DFT results

We ran r2SCAN+rVV10 on LiAuSc6I12(10-10) surface (space group R-3) and found that its specific surface energy is 0.3 J/m^2. We ran r2SCAN on ZrMoC2(20-23) surface (space group P63/mmc) and found that its specific surface energy is 2.7 J/m^2. When CuBSeS (space group Pna21) is calculated with r2SCAN, the modulus of rigidity (G) is 62 GPa and the modulus of elasticity in tension is 157 GPa. We ran r2SCAN on Lu4Al2C5 (space group P-1) and found that its density is 8.57 g/cm^3, its energy relative to competing phases is 25 meV/atom, its E_coh per atom is 6.18 eV per atom and its total density of states (TDOS) at EF is 0.10 per eV per atom. We ran r2SCAN on IrBi2 (space group P21/c) and found that its mean atomic volume is 25 A^3/atom. We ran r2SCAN on Mg2Ni3O6 (space group C2/m) and found that its formation enthalpy is -1.8 eV per atom. When Li2Zr5O2 (space group R3m) is calculated with r2SCAN, the formation enthalpy is -1.2 eV per atom. We ran r2SCAN on LiNb2O3(OH) (space group P21/m) and found that its formation enthalpy is -2.3 eV per atom.